With PBE+D4, we obtain for the (001) facet of rock-salt LaSe in #225 (15.3 Å thick film) a work function of 2.5 eV.
With optB88-vdW, we obtain for the (100) facet of HfZrGe₂ in #59 (7.9 Å thick film) a work function of 4.0 eV.
With DFT-PBE, we obtain for the (010) facet of NbIrGe in #62 (3.9 Å thick film) a work function of 4.6 eV.
With DFT-PBEsol, we obtain for the (100) facet of CoNi₆ in #12 (9.9 Å thick film) a work function of 4.8 eV.